DFT results

chalcopyrite ZnSiAs₂ by AMSET without the carriers' screening of phonons (r2SCAN's bands fitted to HSE06's, with spin-orbit coupling) → mobility with 10¹⁹ holes per cm³ at 900 K by AMSET 51 cm²/(V s)